formula; method; remark; rate per path of hopping along the step's foot (25 °C) [s⁻¹]; rate per path of hopping along the step's foot (100 °C) [s⁻¹]; rate per path of hopping along the step's foot (250 °C) [s⁻¹]; rate per path of hopping along the step's foot (400 °C) [s⁻¹]
a single Zr adatom at a close-packed step of Au(100); transition-state theory on r2SCAN+rVV10; "this method missed its lab check on barriers; the search for paths was incomplete; a lower route may have been missed; the adatom is metastable, as it's lower once it enters or rearranges the surface; a saddle lies slightly off the traced path; the prefactor is assumed, and may be tenfold off"; 7.8e+07; 9.4e+08; 1.8e+10; 9.5e+10
a single Fe adatom at an A step (with a square microfacet) of Ag(111); transition-state theory on RPBE with r2SCAN+rVV10's prefactor; the same calculation in r2SCAN+rVV10 missed its lab check on barriers; 1.1e+07; 1.4e+08; 2.6e+09; 1.3e+10
a single Au adatom at a B step (with a triangular microfacet) of Rh(111); transition-state theory on r2SCAN+rVV10 with PBEsol's prefactor; "this method missed its lab check on barriers; the slab's magnetism may be an artefact"; 960; 69000; 8.9e+06; 1.3e+08
single Co adatom at a close-packed step on the Ir(100) surface; transition-state theory on PBEsol with r2SCAN+rVV10's prefactor; the same calculation in r2SCAN+rVV10 missed its lab check on barriers; 0.0023; 3.0; 11000; 980000
a single Sb adatom at an A step (with a square microfacet) of Os(0001); transition-state theory on RPBE with r2SCAN+rVV10's prefactor; the same calculation in r2SCAN+rVV10 missed its lab check on barriers; 24; 4200; 1.5e+06; 3.9e+07
single Pd adatom at a close-packed step of fcc Co(100); transition-state theory on r2SCAN+rVV10 with RPBE's prefactor; this method missed its lab check on barriers; 6.4e+07; 5.4e+08; 6e+09; 2.3e+10